DFT results

Q: What does HSE06 give for Ge on Al's site in InAl3P4 in P-43m (an ordered alloy) (remark: a further charge may be stable; this method missed its lab check)?
A: The highest stable defect charge state is 1 e and the q_min (lowest stable charge state) is 0.00 e.

Q: What does ωB97M-V//ωB97X-D3(BJ) give for the gas-phase dissociative ionization e⁻ + VCl3(NEt2) → VCl3 + NEt2⁺ (rearranged) + 2 e⁻ (remark: not checked against measurements)?
A: The reaction threshold energy from thermochemistry at 0 K is 7.65 eV.

Task: estimate the r2SCAN result for an extra Mg atom in amorphous ZrSiO4 (charge +2, mean over cells' lowest sites) (remark: a learned potential made the glass).
Answer: Mg Bader charge 1.77 e and net magnetic moment (spin) 0.0 Bohr magnetons

Q: What does BEEF-vdW on rescaled rev-vdW-DF2 geometries give for a layer of atomic F on the Al-terminated γ-TiAl(110) surface (indices of the four-atom cell, 4.4 F atoms/nm²) (remark: the same calculation in rev-vdW-DF2 missed its lab check on pure metals)?
A: The integral adsorption energy per F atom relative to gaseous HF − ½ H₂, negative if exothermic is -1.66 eV.

Task: estimate the r²SCAN+rVV10 result for the surface formed by adsorbing HBr on bare GaAs(110) at an areal density of 4.4 nm⁻² (1.35 nm² cell) (remark: from a provisional projection).
Answer: ICOHP(H-As), mean for added H bonded to 1 As -6.11 eV and ICOBI bond index of the H–As bonds, averaged over added H with As coordination number 1 0.93

Q: What does RPBE-D3//r²SCAN+rVV10 give for RuCp2 adsorbed on bare tetragonal SrTiO3(001), SrO-ended (coverage 0.83 per nm², intact) (remark: not checked against measurements; the real surface's reconstruction is left out)?
A: The electronic adsorption energy ΔE_ads, exothermic negative is -1.21 eV.

Task: estimate the HSE06 (partly with r²SCAN force constants) + T-matrix and Boltzmann transport result for Ba(Ga) in monoclinic gallia (tetrahedral Ga site, charge -1, no free-carrier scattering, 1e20 defects/cm³, averaged over directions) (remark: the same calculation in r2SCAN missed its lab check on dopants that give free carriers; the defect's scattering is probably a little low; probably a little high, from the phonon mesh).
Answer: suppression of the phonon thermal conductivity at room temperature 40 % and thermal resistivity increment ΔW (300 K) 41 m K/kW

Q: What does PBEsol ΔSCF on r²SCAN+rVV10 geometries give for a surface Ti atom (bonded to 6 Si, and to O of the adsorbate; 0.1 Å below the adsorbate-free surface's top heavy atom) beside reacted Mo(CO)6 (split into C6MoO5 (on Si and Ti) and O (on Si and Ti)) on bare (001) surface of C54-TiSi₂ (coverage 0.64 per nm²) (remark: its lab check passed, but had no case like this; the thin slab distorts; the surface is metastable, as it has a lower form; other products may be lower)?
A: The ΔBE(Ti 2p3/2) vs. the substrate peak is 0.42 eV.

Q: What does LAK on r²SCAN geometries give for an O atom (bonded to 1 In and 2 Ga; 3.34 Å from the defect) at interstitial H (charge -1; as a hydroxyl; nearest metals Zn at 2.4 Å, Ga at 2.4 Å, Ga at 2.4 Å, Ga at 2.5 Å and Ga at 2.7 Å) in amorphous In-Ga-Zn oxide (In:Ga:Zn = 1:4:1) (remark: such values missed their lab check; a learned potential made the glass; metals trap two of the electrons, and in HSE06 such forms are almost never as stable as charge +1; includes a lasting rearrangement of the glass)?
A: The ¹⁷O quadrupolar coupling constant C_Q is 5.11 MHz.

Task: estimate the RPBE on rescaled r²SCAN geometries result for an unsupported 0.74-nm-thick nanosheet with (010) faces, made of Ni₂Si (dinickel silicide) in Pnma, orthorhombic (4 atomic layers, 300 K, current along [100]) (remark: not checked against measurements).
Answer: G_ball/W 5.92 G₀/nm, G_ballistic/A 0.608 ×10¹⁵ S/m², bulk-normalized ballistic conductance per area 0.923 and conductivity relative to bulk at the same constant relaxation time 0.529

Task: estimate the PBE0-D3(BJ)/SMD//B3LYP-D4 result for the wet-etch step in which aqueous F⁻ with NH₄⁺ cleaves the Si-Si bond of Si(SiH₃)₃-SiH₃ (cluster model of Si) (3 further explicit waters, etchant at 1 mol/L, its parts already together, direct path with no adduct) (remark: this method missed its lab check; no saddle was found, so a constrained structure stands in for it).
Answer: Gibbs free energy of the first transition state (Si-F bond formation and Si-Si bond cleavage) relative to the separated reactants at 25 °C 143.9 kJ/mol

Task: estimate the r²SCAN+rVV10 result for a surface O atom (bonded to Si, and to Hf of the adsorbate; 0.3 Å below the adsorbate-free surface's top heavy atom) beside the adsorbed product of the step O-HfCl3* + AcOH → O-HfCl2(OAc)* + HCl (earlier: HfCl4 binds at O-H and loses Cl as HCl) on hydroxylated α-cristobalite SiO₂(101) (single silanols, 4.9 OH/nm²) (coverage 0.61 per nm²) (remark: the product may have lower forms).
Answer: O–Si bond length 1.62 angstrom and oxygen–hafnium bond distance to the adsorbate 1.94 angstrom